{"compound": "zinc monoxide", "system": "Mo_Zn, charge +2, spin 1, about C3v symmetry", "method": "HSE06", "net spin on all the Mo atoms [electrons]": 1.62, "net spin on all the O atoms [electrons]": 0.32, "net spin on all the Zn atoms [electrons]": 0.05}
{"compound": "rutile titanium(IV) oxide", "space_group": "No. 136", "system": "Mo_Ti, charge 0, spin 1, about C2h symmetry", "method": "DD-PBE0 on HSE06 geometries", "net spin on all the Mo atoms [electrons]": 1.42, "net spin on all the O atoms [electrons]": 0.27, "net spin on all the Ti atoms [electrons]": 0.31}